| Compound | Symmetry | Method | Computed direct band gap [eV] | Theoretical density [g/cm³] |
|---|---|---|---|---|
| strontium tantalum oxide SrTa$_3$O$_6$ | Immm, No. 71 | r2SCANh | 0.44 | 9.73 |